r²SCAN+rVV10 shifted to the HSE06 gap gives C18H30N4O8S2 in P-1 a static refractive index n(0) of 1.68, a high-frequency dielectric constant of 2.83, a refractive index at 589 nm of 1.71, a birefringence Δn at long wavelengths of 0.243, a birefringence Δn at 589 nm of 0.280 and an Abbe number of 29.

r²SCAN gives Lu4(Te4O10)(SO4)4 in P-1 a formation energy per atom of -2.1 eV atom⁻¹.

HSE gives C7H6N4Zn in C2/c a computed min. direct gap of 5.21 eV and a computed band-gap energy (incl. SOC) of 5.19 eV.

r²SCAN predicts that Y3TiPt12 in P4/mmm has a color coordinate L* of 81, an a* coordinate in CIELAB color space of 1, a b* coordinate in CIELAB colour space of -5 and a CIELAB chroma C* of 5.